Computed values

r²SCAN with semicore states predicts that an O atom (bonded to 2 In and 2 Zn at 1.88 to 2.28 Å) in low-density amorphous InGaZnO4 (4.75 g/cm³) (defect-free, quenched sample 6) (remark: such values missed their lab check; a learned potential made the glass) has a ¹⁷O QCC (C_Q) of 2.28 MHz.